DFT results

* hexagonal Ru (P6_3/mmc), foreign Co atom on the (0001) crystal face, stepped (01-19), unreconstructed, step type: A (close-packed, square microfacet), step sequence: alternating A/B, avg. terrace width: 10.5 Å, Co line density: 1 per 8.1 Å of step: LDA on rescaled PBEsol geometries (remark: the same calculation in r2SCAN+rVV10 missed its lab check) binding energy to the step (from its best terrace site to its best step site, positive if it gathers at steps) 0.26 eV, change in the step energy per length (on moving the Co from the terrace to the step) -33 meV/Å, log10 of the ratio of its best step site's occupancy to its best terrace site's (dilute Boltzmann estimate at 25 °C) 4.5, log10 of the ratio of its best step site's occupancy to its best terrace site's (dilute Boltzmann estimate at 200 °C) 2.8, log10 of the ratio of its best step site's occupancy to its best terrace site's (dilute Boltzmann estimate at 400 °C) 2.0
* cubic Al (Fm-3m), adsorbed C* on the (111) facet, carbon coverage of one atom per 8.5 Å of step, on unreconstructed vicinal (332) with terraces of width 13.1 Å and close-packed B steps exposing triangular microfacets: r2SCAN+rVV10 on rescaled PBEsol geometries (remark: this method missed its lab check; sensitive to the k-mesh) binding energy to the step (from its best terrace site to its best step site, positive if it gathers at steps) 0.30 eV, change in the step energy per length (on moving the C from the terrace to the step) -35 meV/Å, log10 of the ratio of its best step site's occupancy to its best terrace site's (dilute Boltzmann estimate at 25 °C) 5.0, log10 of the ratio of its best step site's occupancy to its best terrace site's (dilute Boltzmann estimate at 200 °C) 3.2, log10 of the ratio of its best step site's occupancy to its best terrace site's (dilute Boltzmann estimate at 400 °C) 2.2